DFT results

compound  symmetry  system  lab value  method  remark  result
VSn2S6  R-3, rhombohedral  -  -  hybrid DFT (HSE06)  -  density of states within about 0.2 eV of the Fermi level 0.255 states/eV per atom
double perovskite Sr2YSbO6  -  P = 8 GPa  -  DFT-PBEsol  doubtful  hole mass (harmonic mean over directions) 1.930 m_e
CuAgGa2S3Te  Cm, monoclinic  -  -  hybrid DFT (HSE06)  -  formation energy -0.55 eV/atom
MoRuGe  P-6m2, hexagonal  -  -  DFT-PBEsol  -  lowest optical phonon at the zone centre (negative if imaginary) 98.56 cm⁻¹
Na2AlBO4  I-4  -  -  SevenNet-l3i5 (machine-learned potential)  -  volume 10.6 Å³/atom
YOBr  P4/nmm, tetragonal  -  -  HSE06+D3  -  calculated band gap 5.82 eV
ordered InSb0.5As0.5  P-6m2, hexagonal  P = 3 GPa  -  DFT (r2SCAN)  -  lattice constant a 4.032 Å; lattice constant c 21.11 Å; density 7.144 g/cm³; mean distance to the nearest neighbour 2.880 Å; shortest distance from As to its first shell of neighbours 2.799 Å; longest distance from As to its first shell of neighbours 2.885 Å
C3I3N3  R-3c, rhombohedral  -  -  rVV10  -  bulk modulus 18 GPa
La3AgN3  P4/mmm, tetragonal  -  -  DFT-PBEsol  -  formation energy -1.12 eV/atom
Ta2Cu3  I4/mmm, tetragonal  -  -  DFT-PBEsol  -  volume 13.9 Å³/atom
Co2NiSn  P4/mmm, tetragonal  at the lattice parameters of Co2NiGa  -  hybrid DFT (HSE06)  -  calculated band gap 0.00 eV
LiAlSe2  I-42d, tetragonal  -1.6% strain applied along the [100] axis  -  SCAN  -  electron effective mass 0.39 m_e
C16Co2F24Se8  P-1, triclinic  at the lattice parameters of C16Co2F24S8  -  DFT (LDA)  -  calculated smallest direct gap 0.200 eV
ordered CuIn0.25Ga0.25Al0.5S2  Amm2, orthorhombic  -  -  DFT (LDA)  doubtful: it includes the strain energy of another functional's geometry  formation energy -0.76 eV/atom
Hf3GeO  Cmcm, orthorhombic  +2.4% strain along [100], no Poisson relaxation  -  DFT (r2SCAN)  -  reflectance at 589 nm 50.20 %; refractive index at 589 nm 3.085; extinction coefficient at 589 nm 2.844; refractive index at 193 nm 1.892; extinction coefficient at 193 nm 1.881
Zn2LaAuTe4  P2/m, monoclinic  P = 2 GPa  -  DFT (r2SCAN)  doubtful: the cell's symmetry or starting geometry may have kept it from a lower structure  volume 26.7 Å³/atom
Ca2MgCo2  Immm, orthorhombic  -  -  DFT-PBEsol  -  density 3.718 g/cm³; mean distance to the nearest neighbour 2.644 Å; lattice constant a 4.402 Å; lattice constant b 5.047 Å; lattice constant c 8.939 Å; mean distance from the Co site to its 3 nearest neighbours 2.499 Å
HfCuCd  P-62m  on the lattice of HfCuZn  -  DFT (r2SCAN)  -  mean distance to the nearest neighbour 2.573 Å; mean distance from the Cd site to its 12 nearest neighbours 2.827 Å
ordered In0.6Al0.4As0.2Sb0.8  Imm2, orthorhombic  -  -  DFT (r2SCAN)  -  onset of strong absorption (10 per μm) 1.714 eV; reflectance at 589 nm 39.74 %; refractive index at 589 nm 4.120; extinction coefficient at 589 nm 1.064; refractive index at 193 nm 0.866; extinction coefficient at 193 nm 2.247
Zr3TiO8  P-43m  at 2.5 GPa  -  hybrid DFT (HSE06)  -  lattice constant a 5.045 Å; density 5.812 g/cm³; mean distance to the nearest neighbour 1.989 Å; shortest distance from O to its first shell of neighbours 1.848 Å; longest distance from O to its first shell of neighbours 2.090 Å; change in volume -1.045 %
CSe2  P42/mnm, tetragonal  -  -  DFT (LDA)  -  formation energy 0.88 eV/atom
GaAl3BN5  Cm, monoclinic  -  -  RPA@r2SCAN  -  formation energy -1.17 eV/atom
CuAl3P2Te2  P-4m2  -  -  DFT (r2SCAN)  -  shear modulus (Hill average) 36.22 GPa; Young's modulus (Hill average) 93.06 GPa; elastic constant C11 131.0 GPa; elastic constant C12 32.30 GPa; elastic constant C13 54.83 GPa
Ag4Cu3Al  I4/mmm, tetragonal  +3.6% strain along [001], no Poisson relaxation  -  DFT-PBEsol  -  calculated band gap 0.00 eV
Y3TiCo8  R3m, rhombohedral  -  -  DFT (r2SCAN)  doubtful  density of states within about 0.4 eV of the Fermi level 0.837 states/eV per atom; spin polarisation near the Fermi level -47.29 %; largest spin moment on one atom 1.626 μB
Ni6SiSb  P4/mmm, tetragonal  -  -  DFT (r2SCAN)  -  formation energy -0.26 eV/atom
Ba3CaTe2Se2  Imm2  -  -  hybrid DFT (HSE06)  -  energy relative to the Cmmm order -25.21 meV/atom
TiAu4  I4/m  -  -  MS-B86bl  -  density of states within about 0.2 eV of the Fermi level 0.605 states/eV per atom
CsTaI6  C2/m, monoclinic  -  -  DD-RSH-CAM  -  calculated band gap 2.54 eV
SnC  R3m, rhombohedral  -  -  DFT (r2SCAN)  -  formation energy 0.69 eV/atom
Ag4Ge  P4/nbm  -  Ag4Ge (phase not stated): band gap = 0 eV (a metal, no gap)  hybrid DFT (HSE06)  -  calculated band gap 0.00 eV
Ca2OsBiO6  R-3  -  -  DFT (r2SCAN)  -  elastic constant C44 54.26 GPa; largest spin moment on one atom 2.134 μB; Poisson's ratio (Hill average) 0.316; longitudinal speed of sound in a polycrystal 5.525 km/s; transverse speed of sound in a polycrystal 2.863 km/s; elastic Debye temperature 397.4 K